First-principles data

transition-state theory on rev-vdW-DF2//r2SCAN+rVV10 run on amorphous SiO₂ film surface with an areal OH density of 4.1/nm², reaction Ru(acac)2(CO)2 → Ru(acac)2(CO)* + CO (Ru(acac)2(CO)2 = bis(acetylacetonato)dicarbonylruthenium), 1.45 nm² cell, gas at 10 Pa (remark: this method missed its lab check on sticking probabilities; one patch of a glass that a learned potential made; the slab has a lower form; with estimated vibrations) finished: log10 of the net turnover frequency in s⁻¹ at 150 °C, neglecting competing reactions = -15.1, log10 of the net turnover frequency in s⁻¹ at 250 °C, neglecting competing reactions = -12.9, log10 of the net turnover frequency in s⁻¹ at 350 °C, neglecting competing reactions = -11.5, log10 of the net turnover frequency in s⁻¹ at 450 °C, neglecting competing reactions = -10.4